thermal ALD of NiAl on Al/Ni-terminated NiAl(110) from Ni(iPr-amd)2, then AlH(CH3)2, doses: 10 Pa for 2 s then 100 Pa for 10 s, with 5 s purges, iPr-amd: N,N'-diisopropylacetamidinate / a mean-field microkinetic model on RPBE//rev-vdW-DF2 (worse than guessing on published processes) (remark: this model missed its lab check; the precursor already loosens a ligand as it lands; the model has no sink for the precursor's carbon, so any that stays limits growth; saturation is unsure, as dense layers rebuild the surface; no growth of NiAl, with solid C favoured; that may be false, as this functional puts deposition too far uphill) / net Al growth per cycle (100 °C) 0.00 atoms/nm² / net Ni growth per cycle (100 °C) 0.00 atoms/nm² / net Al growth per cycle (200 °C) 0.00 atoms/nm² / net Ni growth per cycle (200 °C) 0.00 atoms/nm² / net Al growth per cycle (300 °C) 0.022 atoms/nm² / net Ni growth per cycle (300 °C) 0.00 atoms/nm²